Computed values

As measured, Cs (bcc, Im-3m) has a band gap of 0 eV (a metal, no gap). At the PBE+D4 level, Cs in Fm-3m shows a theoretical band gap of 0.0 eV.